According to hybrid DFT (HSE06), Au4GaSnSb2 (I4/mmm) has a calculated E_gap of 0.0 eV. At the GAM level, tetragonal Nb₄Ru₄C₃N (#107) shows a heat of formation of 0.0 eV atom⁻¹. According to DFT-LDA, Zn3Al5 (R-3m) has an electronic DOS in a window of about ±0.4 eV centered on the Fermi energy of 0.346 states/eV per atom. At the MS-PBEl level, hexagonal InGaS₃ (#169) (remark: doubtful: it includes the strain energy of another functional's geometry) shows a heat of formation of -0.6 eV atom⁻¹. According to DFT (r2SCAN), a neutral missing tin atom (6-fold site) in shandite-type Co₃Sn₂S₂ (28-atom cell, from the pure elements) has a formation enthalpy of 2.1 eV. According to hybrid DFT (HSE06), a (110)-oriented film of Ti₂NbRu₃ (about 9 Å thick ({110} on the underlying cubic axes), with Al for the outermost Ru) has a calculated E_gap of 0.0 eV. According to MACE-MPA-0 (machine-learned potential), tetragonal Lu₂NBi (#129) has an average volume per atom of 22 Å^3/atom. At the rev-vdW-DF2 level, orthorhombic SrPtGa₃(100) surface (#63) (12.6 Å film) (remark: doubtful) shows an electronic DOS in a window of about ±0.2 eV centered on the Fermi energy of 0.385 states/eV per atom.